First-principles data

Calculations on CaCuF6 (C2/m) with SevenNet-0 (machine-learned potential) (remark: without LO-TO splitting) yield a top zone-centre optical mode of 550 1/cm.
With BLYP, we obtain for Sr$_{2}$IrPtSi$_{2}$ (strontium iridium platinum silicide) (P$\bar{4}$m2) (remark: without LO-TO splitting) a top zone-centre optical mode of 321 1/cm.
With HSE06 hybrid DFT, we obtain for KScTe$_{2}$ (potassium scandium telluride) (R$\bar{3}$m) (remark: without LO-TO splitting) a top zone-centre optical mode of 247 1/cm.
Calculations on C4H8N2OS (P21/c) (at 2 GPa) with HSE06+D3(BJ) (remark: without LO-TO splitting) yield a top zone-centre optical mode of 3583 1/cm.
With PET-OMAD-S (machine-learned potential), we obtain for Ga8P3Sb5 (P3m1) (remark: without LO-TO splitting) a top zone-centre optical mode of 342 1/cm.
With PET-MAD-S 1.6 (machine-learned potential), we obtain for ordered SnPbSe<sub>0.25</sub>S<sub>0.25</sub>Te<sub>1.5</sub> (P-1) (remark: without LO-TO splitting) a top zone-centre optical mode of 144 1/cm.
Calculations on Mn$_{4}$AgAl$_{5}$ intermetallic (P4/mmm) with PET-OMat-S (machine-learned potential) (remark: without LO-TO splitting) yield a top zone-centre optical mode of 327 1/cm.
Calculations on Nb3Al2Mo4 (P-3m1) with MACE-MPA-0 (machine-learned potential) (remark: without LO-TO splitting) yield a top zone-centre optical mode of 279 1/cm.
Calculations on Si$_{2}$H$_{2}$Cl$_{4}$ (P2$_{1}$/c) with rVV10 (remark: without LO-TO splitting) yield a top zone-centre optical mode of 2212 1/cm.
Calculations on Y$_{6}$AlN$_{7}$ (yttrium aluminum nitride) (I4/mmm) with PET-OMat-S (machine-learned potential) (remark: without LO-TO splitting) yield a top zone-centre optical mode of 786 1/cm.
With r2SCAN+D3(BJ), we obtain for C$_{22}$H$_{8}$NiO$_{6}$S$_{12}$ (P2$_{1}$/c) (at 1.5 GPa) (remark: without LO-TO splitting) a top zone-centre optical mode of 3248 1/cm.
Calculations on Zr$_{2}$CrRh intermetallic (Cmmm) with MACE-MPA-0 (machine-learned potential) (remark: without LO-TO splitting) yield a top zone-centre optical mode of 191 1/cm.